Simulation summary

r²SCAN0 run on SnCdF6 [Fm-3m], on the lattice of CaSnF6 finished: theoretical E_gap = 7.24 eV
PET-OMat-S (machine-learned potential) run on Li7O2Cl3 [I4/mmm] finished: lowest zone-center optical phonon frequency (negative if imaginary) = 85.37 cm⁻¹
DFT (PBEsol) run on Ga5N4P [Imm2] finished: cell volume per atom = 12.8 Å³/atom
rVV10 run on TiHf2S2Se4 [P3m1], -4.5% biaxial strain in the (0001) plane, other dimensions held finished: lowest zone-center optical phonon frequency (negative if imaginary) = 24.03 cm⁻¹
DFT (PBEsol) run on Li3SbS4 [I-42m] (remark: without LO-TO splitting) finished: ω_max(Γ) = 392 cm⁻¹
rSCAN run on SnSe [P3m1], on the lattice of GeSe finished: theoretical E_gap = 0.00 eV [experiment: unstrained SnSe (orthorhombic distorted rocksalt): band gap = 0.9 eV]
PET-OMat-S (machine-learned potential) run on Ni2Pt [Cmcm] finished: lowest zone-center optical phonon frequency (negative if imaginary) = 102.5 cm⁻¹
PBE0 run on AgNaC2 [P4/mmm] finished: cell volume per atom = 19.0 Å³/atom
DFT (PBEsol) run on ZrZn3 [Pm-3m] (remark: without LO-TO splitting) finished: ω_max(Γ) = 224 cm⁻¹
DFT (PBEsol) run on NbVO5 [Ama2] finished: average ε_∞ = 3.658, mean long-wavelength refractive index = 1.913
r2SCAN meta-GGA run on PbAlO3 [P-31m], +1% uniaxial strain along [11-20] finished: cell volume per atom = 15.0 Å³/atom
DFT (PBEsol) run on LaZnGe [P4/nmm] finished: lowest zone-center optical phonon frequency (negative if imaginary) = 44.41 cm⁻¹
GW (G0W0 from HSE06) run on SiGe [P-6m2] finished: theoretical smallest direct gap = 1.409 eV
HSE06+D3(BJ) run on tellurium [Fmmm] finished: theoretical E_gap = 0.00 eV [experiment: Te (P3121): band gap = 0.35 eV (300 K)]
r²SCAN+D3(BJ)-ATM run on NbTaAl2O8 [Immm] finished: directionally averaged hole effective mass (harmonic mean) = 1.646 m0
rVV10 run on Ti2SSeTe2 [P3m1] finished: formation energy = -0.95 eV atom⁻¹
SevenNet-l3i5 (machine-learned potential) run on MgPt2In [I4/mmm] finished: G_H = 38.52 GPa, VRH Young's modulus = 106.3 GPa, elastic stiffness c11 = 188.8 GPa, elastic stiffness c12 = 114.7 GPa, elastic stiffness c13 = 128.1 GPa, elastic stiffness c33 = 206.8 GPa
DFT (PBEsol) run on ZnAg2SiS2Se2 [Fmm2] finished: directionally averaged hole effective mass (harmonic mean) = 0.631 m0, G_H = 20.17 GPa, VRH Young's modulus = 54.97 GPa, Hill-averaged Poisson ratio = 0.363, polycrystalline P-wave velocity = 4.301 km/s
EV93 run on CuCNTe [R3m] finished: directionally averaged hole effective mass (harmonic mean) = 0.373 m0
r²SCAN+D3(BJ) run on PtZr2S6 [P-3m1] finished: formation energy = -1.42 eV atom⁻¹
r²SCAN+rVV10 run on SrRaBr4 [R-3m] finished: directionally averaged hole effective mass (harmonic mean) = 1.104 m0
HSE06 hybrid DFT run on SnIn2Rh2 [P-3m1], +3% biaxial strain in the (0001) plane, other dimensions held finished: lowest zone-center optical phonon frequency (negative if imaginary) = 92.13 cm⁻¹
DFT (PBEsol) run on Au3Nb4 [P6/mmm] finished: G_H = 74.31 GPa, VRH Young's modulus = 198.5 GPa, elastic stiffness c11 = 296.8 GPa, elastic stiffness c12 = 188.9 GPa, elastic stiffness c13 = 118.9 GPa, elastic stiffness c33 = 362.3 GPa
SCAN+rVV10 run on SiO2 [I-42d] finished: formation energy = -3.10 eV atom⁻¹ [experiment: SiO2 (alpha quartz, P3121): formation enthalpy = -910.94 kJ/mol]